Computed values

ZrS₂I₂ (space group No. 12), free-standing 2D crystal, 2 layers by TASK => E_vac − E_CBM 4.26 eV